DFT results

| Formula | Symmetry | System | Theory | Remark | Result |
|---|---|---|---|---|---|
| 4H-SiC | #186 | P replacing Si next to Mg replacing Si, 4H polytype, charge 0, spin 1/2, on the quasi-cubic site of Si and the quasi-cubic site of Si, about C1 symmetry, nucleus: P with 4 C at 1.74 to 1.84 Å, part of the defect, 3.79 Å from the atom with the most spin | DD-PBE0 on HSE06 geometries | - | spin density integrated over the atom's Voronoi cell 0.000 electrons |
| diffusion of the interstitial O along the coincidence interface of tetragonal MoSi2(110) with Ru(0001) | - | coincidence lattice with 7:19 surface cells, θ = 4.2°, ε(Ru) = 1.6%, 1.3% | RPBE | the same calculation in r2SCAN missed its lab check; an idealized interface | segregation energy relative to the same defect in bulk MoSi2 (negative = favourable) -1.53 eV |
| Si(001)–Si3N4 interface | - | N dangling bond (backed by two Si) with added H (charge +2; 0.1 Å into the amorphous Si3N4 from the interface; nearest its centre are H at 0.5 Å, N at 0.5 Å and Si at 1.9 Å) in a stack | PBEsol on HSE06 geometries | atoms' shifts narrowly missed their lab check; one small model of the interface; includes a wider rearrangement of the stack | initial-state N 1s XPS shift produced by the defect at a single atomic site 3.8 Å from its center 0.72 eV; initial-state Si 2p XPS shift produced by the defect at a single atomic site 3.9 Å from its center 0.36 eV; initial-state Si 2p XPS shift produced by the defect at a single atomic site 4.0 Å from its center 0.22 eV |
| α-cristobalite SiO2(101) with 4.9 single silanols per nm² | - | band of the S-H stretch of weakly hydrogen-bonded SH bonded to Mo (one mode per cell) at the reacting site after the step O-MoOCl3* + H2S → O-MoOCl2(SH)* + HCl (earlier: MoOCl4 binds at O-H and loses Cl as HCl), 1.6 nm² cell | rev-vdW-DF2 | the product may have lower forms | mean bond distance of the stretching bonds 1.362 Å |
| layered hexagonal (held flat) GaN with In on 8.33% of the cation sites | - | clamped to the wurtzite phase's (0001) plane at -2% biaxial strain, one quasi-random Ga44In4N48 cell | HSE06 on r2SCAN+rVV10 geometries | this method missed its lab check | calculated bandgap (counting any defect levels) 3.0 eV |
| adsorbate-free Ru(0001) | - | band of the Ru-C stretch of CH bonded to two C and Ru (one mode per cell) at the reacting site after the step RuCp2 → C10H9Ru* + H* (RuCp2 dissociates at a C-H bond of a ring), lateral cell size 1.0 nm² | GGA-PBEsol | such values missed their lab check in r2SCAN+rVV10; the product may have lower forms | band position (harmonic approximation) 386 cm-1 |
| polar orthorhombic (Pca21) HfO2 with Nd on 6.25% of the cation sites and compensating vacancies on 1.56% of the O sites | - | ε = 0% (biaxial), (111) film, Hf30Nd2O63 SQS supercell, uniform P reversal, oxygen moving across the cation planes via a Pbcm structure | DFT-LDA | the same calculation in r2SCAN+rVV10 missed its lab check; real films switch at far lower fields | theoretical intrinsic coercivity from the steepest slope of the polarization-reversal path, forward 19.4 MV/cm; E_c,int from the path's maximum slope, backward direction 18.6 MV/cm |
| the aqueous reaction SiF3(NHSiF3) + H3PO4 → SiF3(NH2) + SiF3(OP(O)(OH)2) | - | undissociated molecules at 1 mol/L in pure water, no explicit solvent | ωB97M-V/C-PCM//B3LYP-D4 | checked against only a few measurements | ΔG at 25 °C -31.8 kJ mol⁻¹ |
| amorphous In-Ga-O with In:Ga = 1:5 | - | Ga atom (neighbours O at 1.82, 1.85, 1.90 and 1.90 Å; nearest metal Ga at 3.11 Å; 2.47 Å from the defect) at interstitial H (charge +1; as a hydroxyl; nearest metals Ga at 2.3 Å, Ga at 2.5 Å, Ga at 2.6 Å, Ga at 3.0 Å and Ga at 3.2 Å) | LAK on r2SCAN geometries | such values missed their lab check; a learned potential made the glass | ⁷¹Ga QCC (C_Q) -15.2 MHz; asymmetry parameter η of the electric field gradient tensor 0.84 |
| bare GaN(10-10) surface | - | surface Ga atom (bonded to 3 N, and to O of the adsorbate; 0.1 Å below the adsorbate-free surface's top heavy atom) beside intact adsorbed H2O2, adsorption density 1.01 nm⁻² | r2SCAN ΔSCF on r2SCAN+rVV10 geometries | its lab check passed, but had no case like this; at best metastable, as a reacted form is lower | ΔBE(Ga 2p3/2) vs. the substrate peak 0.47 eV; initial-state Ga 2p3/2 chemical shift referenced to the substrate signal 0.26 eV; final-state contribution to the Ga 2p3/2 core-level shift relative to the substrate peak 0.21 eV |
| rutile SnO2 | - | Ta replacing Sn next to Ga replacing Sn, charge +1, spin 1/2, about Cs symmetry, nucleus: Ta with 6 O at 1.90 to 2.06 Å, part of the defect, 4.83 Å from the atom with the most spin | HSE | - | spin density integrated over the atom's Voronoi cell 0.000 electrons |
| Si-Si bond oxidation by H2O2 in water (silicon cluster model SiF3-SiH2SiH3) | - | stepwise oxidative pathway, 1 M etchant, 3 added explicit waters | PBE0-D3(BJ)/SMD//B3LYP-D4 | this method missed its lab check; in ωB97M-V/SMD it lies below a neighboring minimum, so is no barrier from that side | Gibbs free energy change from the isolated reactants to the second transition state (hydrogen transfer) at 25 °C 26.3 kJ mol⁻¹ |